DFT (r2SCAN) gives cubic scandium trialuminide (space group Pm-3m) (L1₂, (110) plane, [1-10] shear direction, other stresses zero) a length of the most stretched Al–Sc bond at 0% shear strain of 2.887 Å, a length of the most stretched Al–Sc bond at 1.4% shear strain of 2.897 Å, a length of the most stretched Al–Sc bond at 3.5% shear strain of 2.914 Å, a length of the most stretched Al–Sc bond at 7% shear strain of 2.943 Å, a length of the most stretched Al–Sc bond at 10.5% shear strain of 2.974 Å and a length of the most stretched Al–Sc bond at 14% shear strain of 3.008 Å.